Computed values

compound; symmetry; case; theory; result
NaLaIn2I6; R3; -; r2SCAN-L; calculated direct band gap 2.536 eV
triclinic C18H10F3NO6S4; P-1; under 1 GPa pressure; LDA; calculated direct band gap 0.837 eV
rhombohedral CdBi2S4; R-3m; -; N12-SX; calculated direct band gap 1.692 eV
AsFBr2; Cm; on the lattice of AsFCl2; DD-RSH-CAM; calculated direct band gap 4.571 eV
monoclinic LaAlTeSe; Pm; uniaxially strained by -0.75% along [010]; HSE06; "calculated direct band gap 1.220 eV; elastic strain energy 0.357 meV/atom; uniaxial stress σ (positive in tension) -0.549 GPa"
antifluorite Rb2O; -; under 0.5 GPa pressure; evGW@r2SCAN; calculated direct band gap 4.359 eV
trigonal MgPb3Sn2Se6; P3m1; uniaxial [11-20] strain of +2%, laterally clamped; HSE06; calculated direct band gap 0.445 eV
hexagonal YTeF; P6_3/mmc; uniaxially strained by +1.2% along [11-20]; HSE06; "calculated direct band gap 1.740 eV; elastic strain energy 0.769 meV/atom; uniaxial stress σ (positive in tension) 0.825 GPa"